Computed values

We ran DD-r2SCANH with spin-orbit coupling on LaRhO3 (space group #62) and found that its smallest vertical gap relative to the band gap E_g, both from DD-r2SCANH is 0.00 eV.

We ran hybrid DFT (HSE06) on La2ZrTe4Se (space group #62) and found that its computed band gap is 1.21 eV.

We ran DFT (r2SCAN) on RbCr3O5 (space group #11) and found that its E_form is -2.28 eV atom⁻¹.

We ran DFT (r2SCAN) on Hf4Ti2TlPbB10 (space group #156) and found that its E_form is -0.88 eV atom⁻¹.

When a (111) slab of rock-salt LaO (space group #225) is calculated with DFT (r2SCAN), the surface energy per unit area is 1.14 J m-2.

We ran r2SCAN+rVV10 on K5YZr3Se8 (space group #156) and found that its layer exfoliation energy is 36.1 meV/Å^2 and its exfoliation energy per unit area without the van der Waals term is 30.9 meV/Å^2.

When RbSbO3 (space group #201) is calculated with derived from HSE06, and from the study of self-trapping (r2SCAN+rVV10, with the carrier's self-interaction removed), the computed energy gap minus the level depth of the self-trapped hole polaron is 1.60 eV.

We ran r2SCAN+rVV10 on BaY2O4 (space group #59) and found that its G-modulus is 40 GPa and its elastic modulus is 105 GPa. When BaY2O4 (orthorhombic, Pnma) is measured, the Young's modulus is 108 GPa.

When Mg2Zn (space group #72) is calculated with DFT (r2SCAN), the E_form is -0.08 eV atom⁻¹.

When H4Si3O4 (space group #14) is calculated with r2SCAN+D4, the crystallographic density D_x is 1.88 g/cm³ and the signed distance to the hull of all other phases (positive above) is 34 meV/atom.

When the (001) surface of Ti4N5 (space group I4/m) is calculated with DFT (PBEsol), the work function Φ is 4.01 eV.

We ran DD-r2SCANH with spin-orbit coupling on LaAg2AlS4 (space group #23) and found that its computed band gap is 1.35 eV.

We ran hybrid DFT (HSE06) on ordered BaTe0.5S0.5 (space group #166) and found that its V/N is 38.0 A^3/atom.

We ran DFT (r2SCAN) on MgZnAl4O8 (space group #166) (gap: G0W0, wavelength: 193, thickness: 500) and found that its computed E_P at the smallest direct gap is 4.77 eV.

When GaAlP2 (space group Pmc21) is calculated with DFT (r2SCAN), the crystallographic density D_x is 3.23 g/cm³, the signed distance to the hull of all other phases (positive above) is 11 meV/atom and the crystal binding energy relative to isolated atoms is 3.93 eV atom⁻¹.

We ran DFT (r2SCAN) on CaYThSb3 (space group #44) and found that its V/N is 31.9 A^3/atom.